With DFT (PBEsol), we obtain for one Au adatom on graphene stretched biaxially by 3% (remark: the same calculation in r2SCAN+rVV10 missed its lab check on barriers) a lowest hopping diffusion barrier of 0.036 eV.

Calculations on an O atom (bonded to 1 In and 2 Ga; 2.99 Å from the defect) at an O vacancy (charge 0; the missing O was bonded to 1 In, 1 Ga and 1 Zn; nearest metals Ga at 1.5 Å, In at 1.6 Å, Zn at 2.2 Å, Ga at 3.3 Å and Ga at 3.6 Å) in amorphous In-Ga-Zn oxide (In:Ga:Zn = 1:4:1) with HSE06 on r²SCAN geometries (remark: such values missed their lab check; a learned potential made the glass) yield a C_Q (e²qQ/h) of ¹⁷O of 5.64 MHz.

With HSE06 hybrid DFT, we obtain for $\mathrm{Ru_{Ti}}$ in rutile TiO$_2$ (net spin 1 μB at charge -1 and 0 μB at charge -2) (remark: depends on the cell's size) a configuration-coordinate difference ΔQ between the q = -1 and q = -2 equilibrium geometries of 1.47 amu^½ Å and a ΔR$_{max}$ between charge states -1 and -2 of 0.06 Å.

With r2SCAN meta-GGA, we obtain for an In atom (with a share of the trapped electrons; neighbours O at 2.06, 2.21, 2.41 and 2.42 Å; nearest metal In at 2.85 Å; 2.13 Å from the defect) at an O vacancy with one H 2.1 Å away (charge -1; as H on metal; the missing O was bonded to 2 In, 1 Ga and 1 Zn; the metals nearest to the vacant site are In at 1.3 Å, In at 2.1 Å, Ga at 2.3 Å, Zn at 2.7 Å and Ga at 3.4 Å) in InGaZnO$_4$ quenched into the amorphous state at 3 K ps⁻¹ (remark: such values missed their lab check, which had only other elements; a learned potential made the glass; metals trap two of the electrons, and in HSE06 such forms are almost never as stable as charge +1; the sign means little, as η is near 1) a ¹¹⁵In quadrupolar coupling constant C_Q of -350 MHz and a η$_Q$ of 1.

With RPBE, we obtain for SiC [F$\bar{4}$3m] (in shear on (110) along [1-10], other stresses relaxed) a shear force per unit deformed area at 42% shear strain of 35.5 GPa, a shear force per unit deformed area at 45.5% shear strain of 36.6 GPa, a shear force per unit deformed area at 49% shear strain of 37.4 GPa and a shear force per unit deformed area at 52.5% shear strain of 36.4 GPa.

Calculations on the band of the Hf-O stretch of OH bonded to Al and Hf (one mode per cell) at the reacting site after the step O-H* + AlMe3 → O-AlMe2* + CH4 on hydroxylated monoclinic HfO2(-111), with 2.3 terminal OH and 2.3 bridging OH per nm² (1.3 nm² cell) with rev-vdW-DF2 (remark: such values missed their lab check in r2SCAN+rVV10; the product may have lower forms; less sure, as it couples to atoms that were held) yield a harmonic wavenumber of 396 cm⁻¹.

Calculations on the etch step (*Ge)GeH2(OH) → *GeH + GeH(OH)(g) (GeH(OH) leaving) on H-covered Ge(111) with one adatom bound to each topmost Ge (1.25 nm² cell) with HSE06-D3(BJ)//r²SCAN+rVV10 (remark: r2SCAN+rVV10 missed its lab check on barriers) yield an activation energy of 1.75 eV and an overall barrier height (greatest energy of any state above any preceding one, desorption steps included) of 1.75 eV.

Calculations on Be on B's site next to N on B's site in h-BN [P63/mmc] (at the measured lattice, charge +1, Cs symmetry, atom: the defect's Be, with 3 N as neighbours) with r2SCAN meta-GGA yield a largest eigenvalue of the on-site force-constant matrix (all other atoms held fixed) of 41.4 eV/Å², a self-force constant along the middle principal axis with the rest of the lattice frozen of 29.5 eV/Å² and an on-site force constant along the softest direction (all other atoms fixed) of 4.03 eV/Å².

Calculations on a Zn atom (neighbours O at 1.93, 2.01, 2.04, 2.16 and 2.26 Å; nearest metal Zn at 2.84 Å; 2.36 Å from the defect) at interstitial H (charge +1; as a hydroxyl; nearest metals Zn at 2.4 Å, In at 2.6 Å, Zn at 2.7 Å, In at 2.7 Å and In at 2.8 Å) in amorphous In-Zn mixed oxide with a molar In-to-Zn ratio of 5:1 with r2SCAN meta-GGA (remark: such values missed their lab check; a learned potential made the glass) yield a ⁶⁷Zn quadrupole coupling constant (C_Q) of -16.8 MHz and a η$_Q$ of 0.41.

Calculations on chd* → cyclo[CH$_2$CHCHCHCHCH]* + H* on Mo(110) at an O precoverage of 10.7 nm⁻² (1.12 nm² cell, chd: 1,3-cyclohexadiene) with harmonic transition-state theory on RPBE//rev-vdW-DF2 (remark: the layer has a lower arrangement that the search missed; the layer rearranges into a higher form than its reference, and a lower one may exist; any barrier to entering the layer is left out; may be too fast, as any rise to the separated fragments isn't counted) yield a log10 γ (reaction probability per gas-phase collision with the surface, no blocking by the layer, 300 °C) of -7.8.

Calculations on $\mathrm{V_{Sc}}$ in bixbyite Sc$_2$O$_3$ (on the Sc site with 6 O neighbours at a mean 2.12 Å, net spin 0 μB at charge +1 and 1 μB at charge 0) with r2SCAN meta-GGA (remark: the spin is unsure; may be a broken-symmetry spin state) yield a configuration-coordinate difference ΔQ between the q = +1 and q = 0 equilibrium geometries of 1.56 amu^½ Å and a ΔR$_{max}$ between charge states +1 and 0 of 0.13 Å.

Calculations on Ni substituting for Al at the Σ3 (112)[1-10] symmetric tilt grain boundary in CsCl-type RhAl (substituting on the most compressed Al site, one solute atom per 0.87 nm²) with r2SCAN meta-GGA (remark: not checked against measurements) yield a bulk-to-segregation-site energy difference for the solute, substitutional in bulk RhAl as reference (negative = exothermic segregation) of 0.19 eV.

With RPBE//rev-vdW-DF2, we obtain for H transfer to the surface, BH$_2$OC(CF$_3$)(CHC(CF$_3$)(O))* → BHOC(CF$_3$)(CHC(CF$_3$)(O))* + H*, on Rh(211) (remark: a lower, chelated state may have been missed; the top lies below the separated reactants or products) a forward activation barrier from the adsorbed reactant of -0.25 eV.

With HSE06 hybrid DFT, we obtain for $\mathrm{Mn_{Hf}}$ in zircon-type HfSiO$_4$ (charge -2, spin 5/2, about D2d symmetry, nucleus: O with 1 Si at 1.60 Å, 1 Hf at 2.03 Å and 1 Mn at 2.42 Å, 2.42 Å from the atom with the most spin, mean of 4 alike) an isotropic hyperfine parameter a for ¹⁷O of -4.63 MHz, an A$_{dip}$(¹⁷O) (A∥ = A$_{iso}$ + 2A_dip) of -1.14 MHz, a quadrupolar coupling constant χ of oxygen-17 of -3.53 MHz, a quadrupolar asymmetry parameter η$_Q$ of 0.01, a spin density integrated over the atom's Voronoi cell of 0.028 electrons and a s contribution to the site's PAW-sphere spin magnetisation of 0.003 electrons.

With r2SCAN meta-GGA, we obtain for an In atom (bonded to 6 O; 3.82 Å from the defect) at interstitial H (charge -1; as a hydroxyl; nearest metals In at 2.6 Å, In at 2.6 Å, Ga at 2.8 Å, Ga at 2.9 Å and In at 2.9 Å) in amorphous In-Ga oxide (In:Ga = 2:1) (remark: such values missed their lab check, which had only other elements; a learned potential made the glass; it may ionize in a larger cell; metals trap two of the electrons, and in HSE06 such forms are almost never as stable as charge +1; includes a lasting rearrangement of the glass) a ¹¹⁵In quadrupolar coupling constant C_Q of 278 MHz and a η$_Q$ of 0.64.

Calculations on an ordered alloy with Mn substituting for 1 of 8 Ga atoms in GaAs [F$\bar{4}$3m] (neutral Ga7MnAs8 cell of symmetry F-43m, in shear on (111) along [11-2], other stresses relaxed) with r2SCAN meta-GGA yield a cell magnetic moment M$_{tot}$ (16 atoms, 0% shear strain) of 4 μ_B, a cell magnetic moment M$_{tot}$ (16 atoms, 1.4% shear strain) of 4 μ_B, a cell magnetic moment M$_{tot}$ (16 atoms, 3.5% shear strain) of 4 μ_B, a cell magnetic moment M$_{tot}$ (16 atoms, 7% shear strain) of 4 μ_B, a cell magnetic moment M$_{tot}$ (16 atoms, 10.5% shear strain) of 4.01 μ_B and a cell magnetic moment M$_{tot}$ (16 atoms, 14% shear strain) of 4.01 μ_B.

Calculations on oxygen at an interstitial site near the junction of orthorhombic-phase Hf$_{0.5}$Zr$_{0.5}$O$_2$(100) and amorphous SiO$_2$ (4.8 Å into the amorphous SiO2 from interface 1, bonded to 2 Si at charge 0, bonded to 2 Si at charge -2) with HISS (remark: one site in one model; the defect moves or rebonds away from this site; its depth differs with its charge; the same calculation in HSE06 missed its lab check) yield a defect effective U parameter centered on charge state -1 of -0.36 eV.

With r²SCAN on HSE06 geometries, we obtain for the $\mathrm{In_{Zn}}$–$\mathrm{Cu_{Zn}}$ center in B4 ZnO (charge +1, spin 1/2, about C1 symmetry, nucleus: O with 2 Zn at 1.99 Å, 1 In at 2.03 Å and 1 Cu at 2.14 Å, 2.14 Å from the atom with the most spin) (remark: rough, as it's sensitive to the k-mesh; in a test radical the isotropic part was over 25% off the all-electron value) an isotropic hyperfine parameter a for ¹⁷O of 1.74 MHz and an A$_{dip}$(¹⁷O) (A∥ = A$_{iso}$ + 2A_dip) of -1.87 MHz.

With PBEsol on HSE06 geometries, we obtain for the $\mathrm{K_{i}}$–$\mathrm{B_{Si}}$ center in alpha-quartz SiO$_2$ [P3$_2$21] (charge +1, spin 1/2, about C1 symmetry) a total spin-up minus spin-down population of the B atoms of 0.00 electrons, a total spin-up minus spin-down population of the K atoms of 0.00 electrons, a total spin-up minus spin-down population of the O atoms of 1.01 electrons and a total spin-up minus spin-down population of the Si atoms of -0.01 electrons.

With LAK with a full core hole on r²SCAN geometries, we obtain for an O atom (of a hydroxyl; neighbours Ga at 1.96 Å (which has 5 O), In at 2.15 Å (6 O); H at 0.995 Å; 1.0 Å from the defect) at interstitial H (charge +1; as a hydroxyl; nearest metals Ga at 2.4 Å, Ga at 2.5 Å, In at 2.5 Å, Ga at 2.8 Å and Ga at 2.9 Å) in amorphous In-Ga oxide (In:Ga = 1:5) (1 eV broadening, energy scale calibrated to ZnO's measured peak) (remark: not checked against measurements; a learned potential made the glass) an O K-edge absorption cross section at the 1st of 4 peaks of 0.93 Mb, an oxygen K-edge photoabsorption cross section at peak 2 of 4 of 1.20 Mb, an oxygen K-edge X-ray absorption cross section at peak 3 of 4 of 0.95 Mb and an O K-edge absorption cross section at the 4th of 4 peaks of 0.52 Mb.

With LAK on r²SCAN geometries, we obtain for a Ga atom (bonded to 4 O at 1.83 to 1.88 Å) (the higher in coupling of 2 such) in amorphous In-Ga-Zn oxide (In:Ga:Zn = 2:3:1) (defect-free, quenched sample 8) (remark: such values missed their lab check; a learned potential made the glass) a C_Q(⁷¹Ga) of 20.5 MHz.

Calculations on an O atom (bonded to 3 Ga; 2.84 Å from the defect) at interstitial H (charge -1; as H on metal; nearest metals Ga at 1.6 Å, Ga at 1.8 Å, Ga at 3.3 Å, Ga at 3.3 Å and Ga at 3.4 Å) in amorphous Ga2O3 with r2SCAN meta-GGA (remark: not checked against measurements; a learned potential made the glass; usually not the lowest form at this charge; without the cell's charged background, about 0.2 eV higher per unit of positive charge; with the core hole its sign may differ) yield an initial-state ΔBE(O 1s) vs. the O mean in the defect-free film of 0.11 eV and a defect-induced initial-state shift in the O 1s binding energy of the same atom of 0.41 eV.

With r²SCAN+rVV10, we obtain for AlN(0001) with 1.0 × 10¹⁴ HCl/cm² adsorbed on an initial termination of 75% Al–OH and 25% Al–H$_2$O (1.00 nm² cell) (remark: a rebuilt layer, which a real surface needn't reach; the polar slab has an unscreened field; the starting surface has a lower form) a valence-band maximum (VBM) of the upper half-slab on the absolute vacuum scale of -7.30 eV and a CBM of the slab's upper half vs. vacuum of -2.45 eV.

Calculations on 4L GaS (AbbA/CaaC/AccA/CaaC) (sites lettered from the bottom, anions in capitals) with rev-vdW-DF2 (remark: not checked against measurements; this method probably binds layers somewhat too strongly) yield an E$_b$ per interface of 15.82 meV/Å^2.

Calculations on $\mathrm{As_{Ga}}$ in zincblende GaP [F$\bar{4}$3m] (net spin 1 μB at charge +1 and 0 μB at charge 0) with HSE06 hybrid DFT yield a configuration-coordinate difference ΔQ between the q = +1 and q = 0 equilibrium geometries of 1.36 amu^½ Å and a ΔR$_{max}$ between charge states +1 and 0 of 0.09 Å.

With r²SCAN on HSE06 geometries, we obtain for the $\mathrm{O_{i}}$–$\mathrm{Ta_{Zr}}$ center in baddeleyite (ZrO$_2$) (charge 0, spin 1/2, about C1 symmetry, nucleus: O with 2 O at 2.03 to 2.30 Å and 3 Zr at 2.11 to 2.38 Å, part of the defect and with the most spin) (remark: this charge is never the stable one) a quadrupolar coupling constant χ of oxygen-17 of -7.78 MHz and a spin density integrated over the atom's Voronoi cell of 0.563 electrons.

With r2SCAN meta-GGA, we obtain for In$_2$O$_3$ [Ia$\bar{3}$] (bixbyite-type structure, in shear on (011) along [11-1], other stresses relaxed) a strain along the plane normal under 1.4% shear of 0.0 %, a strain along the plane normal under 3.5% shear of 0.0 %, a strain along the plane normal under 7% shear of -0.1 %, a strain along the plane normal under 10.5% shear of -0.2 %, a strain along the plane normal under 14% shear of -0.3 % and a strain along the plane normal under 17.5% shear of -0.4 %.

With HSE06 (relaxed in HSE06) + transition-state theory with r²SCAN prefactors, we obtain for hydrogen interstitial defect in a-In-Ti-O, In/Ti = 5/1 (155-atom sample no. 6) (remark: a learned potential made the glass; the activation energy is too high, to judge by measurements on In-Ga-Zn oxides) an activation energy of the defect diffusion coefficient, charge +1, 100–400 °C of 1.32 eV and a log₁₀(D₀ / cm² s⁻¹) for charge state +1, 100–400 °C of -0.7.

Calculations on $\mathrm{Mo_{Ge}}$ in ordered GeSe$_{0.75}$S$_{0.25}$ [P$\bar{1}$] (an ordered alloy, on the 2i site with 1 S + 2 Se neighbours at a mean 2.53 Å, in the growth that favours it most, with chemical potentials relative to the elements of -1.78 eV for Mo and 0 eV for Ge) with r²SCAN+rVV10 with HSE06 band edges (remark: not checked against measurements) yield an energy of formation for net charge +2 with the electron chemical potential at the VBM of 2.44 eV, an energy of formation for net charge +1 with the electron chemical potential at the VBM of 2.09 eV, an energy of formation for net charge 0 with the electron chemical potential at the VBM of 2.77 eV, an energy of formation for net charge -1 with the electron chemical potential at the VBM of 3.69 eV, an energy of formation for net charge -2 with the electron chemical potential at the VBM of 4.88 eV and a defect formation enthalpy with the Fermi energy at midgap of 2.77 eV.

Calculations on Mn substituting for Si at the Σ9 (221)[1-10] symmetric tilt grain boundary in fluorite CoSi2 (0.79 solute atoms per nm²) with r2SCAN meta-GGA yield a shortest Mn–Si interatomic distance of 2.39 Å, a shortest Mn–Co interatomic distance of 2.60 Å, a net Bader charge of the Mn solute atom of 0.59 e and an expansion normal to the boundary relative to the clean boundary of -0.03 Å.

Calculations on an O atom (bonded to 2 Ga and 1 Zn; 3.89 Å from the defect) at an O vacancy with two H 3.6 and 3.9 Å away (charge +2; as one H on metal and a hydroxyl; the missing O was bonded to 1 In and 3 Zn; the metals nearest to the vacant site are Zn at 1.7 Å, Zn at 2.2 Å, Zn at 2.2 Å, In at 2.5 Å and Zn at 3.0 Å) in non-crystalline In–Ga–Zn oxide with [In]:[Ga]:[Zn] = 2:1:3 with LAK on r²SCAN geometries (remark: such values missed their lab check; a learned potential made the glass) yield a C_Q (e²qQ/h) of ¹⁷O of 4.41 MHz.

Calculations on gaseous SiCl2(NH2)2 (name: diaminodichlorosilane) with binary-encounter-Bethe (BEB) theory on G0W0 levels//ωB97X-D3(BJ) (remark: not checked against measurements) yield an electron-impact TICS at 12 eV of 0.305 Å², an electron-impact TICS at 15 eV of 2.07 Å², an electron-impact TICS at 20 eV of 5.50 Å², an electron-impact TICS at 30 eV of 10.4 Å², an electron-impact TICS at 50 eV of 14.3 Å² and an electron-impact TICS at 70 eV of 15.0 Å².